Calculated properties

When SrPd2InSn (P4/nmm) is calculated with r2SCAN, the Vzz(Sr) is 1.34 ×10²¹ V/m², the Sr quadrupolar asymmetry parameter ηQ is 0.00, the absolute value of eQV_zz/h at the strontium nucleus is 9.92 MHz, the highest ν_NQR(Sr) is 1.65 MHz, the Vzz(In) is -1.57 ×10²¹ V/m² and the In quadrupolar asymmetry parameter ηQ is 0.00.
We ran r2SCAN on Cr3RhB3 (Cmcm) and found that its Vzz(Rh) is 6.99 ×10²¹ V/m² and its Rh quadrupolar asymmetry parameter ηQ is 0.66.
When Sr2AgIn6 (C2/m) is calculated with r2SCAN, the Vzz(Sr) is 0.63 ×10²¹ V/m², the Sr quadrupolar asymmetry parameter ηQ is 0.72, the absolute value of eQV_zz/h at the strontium nucleus is 4.68 MHz, the highest ν_NQR(Sr) is 0.746 MHz, the Vzz(Ag) is -0.43 ×10²¹ V/m² and the Ag quadrupolar asymmetry parameter ηQ is 0.12.
We ran r2SCAN on anti-ThCr2Si2-type La2BiO2 and found that its Vzz(La) is 5.15 ×10²¹ V/m², its La quadrupolar asymmetry parameter ηQ is 0.00, its absolute value of eQV_zz/h at the lanthanum nucleus is 25.7 MHz, its highest ν_NQR(La) is 5.50 MHz, its Vzz(Bi) is -78.8 ×10²¹ V/m² and its Bi quadrupolar asymmetry parameter ηQ is 0.00.
When CaSiF6·2H2O (P21/c) is calculated with r2SCAN, the Vzz(Ca) is -1.24 ×10²¹ V/m², the Ca quadrupolar asymmetry parameter ηQ is 0.73, the absolute value of eQV_zz/h at the calcium nucleus is 1.22 MHz, the highest ν_NQR(Ca) is 0.247 MHz, the Vzz(Si) is 0.43 ×10²¹ V/m² and the Si quadrupolar asymmetry parameter ηQ is 0.57.
We ran r2SCAN on CaBiMgO4 (Imma) and found that its Vzz(Ca) is 1.58 ×10²¹ V/m², its Ca quadrupolar asymmetry parameter ηQ is 0.80, its absolute value of eQV_zz/h at the calcium nucleus is 1.56 MHz, its highest ν_NQR(Ca) is 0.310 MHz, its Vzz(Bi) is -26.4 ×10²¹ V/m² and its Bi quadrupolar asymmetry parameter ηQ is 0.66.
When Mg2Al2Se5 (P-3m1) is calculated with r2SCAN+rVV10, the Vzz(Mg) is -0.028 ×10²¹ V/m², the Mg quadrupolar asymmetry parameter ηQ is 0.00, the absolute value of eQV_zz/h at the magnesium nucleus is 0.136 MHz, the highest ν_NQR(Mg) is 0.041 MHz, the Vzz(Al) is -2.32 ×10²¹ V/m² and the Al quadrupolar asymmetry parameter ηQ is 0.00.
When C20H24Br2N8O6S2 (P-1) is calculated with r2SCAN+rVV10, the Vzz(S) is -1.15 ×10²¹ V/m², the S quadrupolar asymmetry parameter ηQ is 0.50, the absolute value of eQV_zz/h at the sulfur nucleus is 1.93 MHz, the highest ν_NQR(S) is 1.00 MHz, the Vzz(Br) is 74.8 ×10²¹ V/m² and the Br quadrupolar asymmetry parameter ηQ is 0.09.
We ran r2SCAN on InNbSeS (P3m1) and found that its Vzz(In) is 3.34 ×10²¹ V/m², its In quadrupolar asymmetry parameter ηQ is 0.00, its absolute value of eQV_zz/h at the indium nucleus is 62.3 MHz, its highest ν_NQR(In) is 10.4 MHz, its Vzz(Nb) is -4.83 ×10²¹ V/m² and its Nb quadrupolar asymmetry parameter ηQ is 0.00.
We ran r2SCAN on SrTiGeO5 (P21/c) and found that its Vzz(Sr) is 10.2 ×10²¹ V/m², its Sr quadrupolar asymmetry parameter ηQ is 0.09, its absolute value of eQV_zz/h at the strontium nucleus is 75.2 MHz, its highest ν_NQR(Sr) is 12.5 MHz, its Vzz(Ti) is -8.44 ×10²¹ V/m² and its Ti quadrupolar asymmetry parameter ηQ is 0.21.
When NaIn2UBr6 (R3) is calculated with r2SCAN+U, the Vzz(Na) is 0.165 ×10²¹ V/m², the Na quadrupolar asymmetry parameter ηQ is 0.00, the absolute value of eQV_zz/h at the sodium nucleus is 0.415 MHz and the highest ν_NQR(Na) is 0.207 MHz.
When Pb3Sb2Te2S4 (R-3m) is calculated with r2SCAN+rVV10, the Vzz(Sb) is -1.94 ×10²¹ V/m², the Sb quadrupolar asymmetry parameter ηQ is 0.00, the absolute value of eQV_zz/h at the antimony nucleus is 25.5 MHz, the highest ν_NQR(Sb) is 7.65 MHz, the Vzz(Te) is -2.67 ×10²¹ V/m² and the Te quadrupolar asymmetry parameter ηQ is 0.00.
We ran r2SCAN on Y2PtAu3Al4 (P-4m2) and found that its Vzz(Y) is 2.90 ×10²¹ V/m² and its Y quadrupolar asymmetry parameter ηQ is 0.29.
We ran r2SCAN+rVV10 on Cs4ThSe4 (C2/m) and found that its Vzz(Th) is 29.4 ×10²¹ V/m², its Th quadrupolar asymmetry parameter ηQ is 0.98, its absolute value of eQV_zz/h at the thorium nucleus is 2211 MHz and its highest ν_NQR(Th) is 587 MHz.
We ran r2SCAN on Zr5BBi3 (P63/mcm) and found that its Vzz(B) is 0.51 ×10²¹ V/m², its B quadrupolar asymmetry parameter ηQ is 0.00, its absolute value of eQV_zz/h at the boron nucleus is 0.504 MHz, its highest ν_NQR(B) is 0.252 MHz, its Vzz(Bi) is -31.0 ×10²¹ V/m² and its Bi quadrupolar asymmetry parameter ηQ is 0.64.
We ran r2SCAN+rVV10 on Tl2CdSiTe4 (I-42m) and found that its Vzz(Te) is 38.0 ×10²¹ V/m² and its Te quadrupolar asymmetry parameter ηQ is 0.44.
When Ti2Fe2Rh2InAl (P-4m2) is calculated with r2SCAN, the Vzz(Fe) is -5.17 ×10²¹ V/m², the Fe quadrupolar asymmetry parameter ηQ is 0.12, the Vzz(Rh) is -1.53 ×10²¹ V/m², the Rh quadrupolar asymmetry parameter ηQ is 0.64, the Vzz(In) is 1.50 ×10²¹ V/m² and the In quadrupolar asymmetry parameter ηQ is 0.00.
When cubic CsClO4 is calculated with r2SCAN, the Vzz(Cs) is 0.00 ×10²¹ V/m², the Vzz(Cl) is 0.00 ×10²¹ V/m², the Vzz(O) is 19.5 ×10²¹ V/m², the O quadrupolar asymmetry parameter ηQ is 0.00, the absolute value of eQV_zz/h at the oxygen nucleus is 12.0 MHz and the highest ν_NQR(O) is 3.61 MHz.
We ran r2SCAN on Cu3S2F2 (P21/c) and found that its Vzz(S) is 9.08 ×10²¹ V/m², its S quadrupolar asymmetry parameter ηQ is 0.46, its absolute value of eQV_zz/h at the sulfur nucleus is 15.2 MHz, its highest ν_NQR(S) is 7.88 MHz, its Vzz(F) is 12.9 ×10²¹ V/m² and its F quadrupolar asymmetry parameter ηQ is 0.18.
When AgAuZn4 (C2/m) is calculated with r2SCAN, the Vzz(Ag) is 3.69 ×10²¹ V/m² and the Ag quadrupolar asymmetry parameter ηQ is 0.64.
We ran r2SCAN on YPd2Au8 (C2/m) and found that its Vzz(Y) is 1.24 ×10²¹ V/m², its Y quadrupolar asymmetry parameter ηQ is 0.57, its Vzz(Pd) is 0.64 ×10²¹ V/m², its Pd quadrupolar asymmetry parameter ηQ is 0.62, its absolute value of eQV_zz/h at the palladium nucleus is 10.2 MHz and its highest ν_NQR(Pd) is 2.86 MHz.
When Ba6PtIn2O (Fm-3m) is calculated with r2SCAN, the Vzz(O) is 0.00 ×10²¹ V/m².
When LaRh2Zn2 (I4/mmm) is calculated with r2SCAN, the Vzz(Zn) is 2.64 ×10²¹ V/m², the Zn quadrupolar asymmetry parameter ηQ is 0.00, the absolute value of eQV_zz/h at the zinc nucleus is 7.80 MHz and the highest ν_NQR(Zn) is 2.34 MHz.
We ran r2SCAN+U on AgCu2RuF8 (P-1) and found that its Vzz(Ru) is -20.4 ×10²¹ V/m², its Ru quadrupolar asymmetry parameter ηQ is 0.28, its absolute value of eQV_zz/h at the ruthenium nucleus is 227 MHz and its highest ν_NQR(Ru) is 66.9 MHz.